Computed values

[DFT-PBE] LiSr2FeN2 (space group P42/mnm), compare: mixture: DFT-PBE atomic volume = 18.32 Å³/atom, energy of formation calculated with the PBE functional = -0.487 eV atom⁻¹, PBE maximum on-site magnetic moment = 2.25 μB
[r2SCAN+rVV10] Tl2CdSnSe4 (space group I-42m): ρ = 7.12 g/cc, formation energy with respect to competing phases = -20 meV/atom, cohesive energy = 3.10 eV atom⁻¹; vs experimental value: density 7.144 g/cm³ (α, tetragonal, calculated from X-ray lattice parameters)